First-principles data

Zr-Ta-Cr compound Zr3TaCr8 (space group Cm, no. 8), Y dopant on a Zr site (next to 12 Cr, 3 Ta and 1 Zr), 1/9 substitution by HSE (remark: doubtful: it includes the strain energy of another functional's geometry) -> ΔE_sub 2.01 eV
Ca-Co compound CaCo5 (space group P6/mmm, no. 191), Ta dopant on a Ca site, 1/6 substitution by r²SCAN -> ΔE_sub 0.45 eV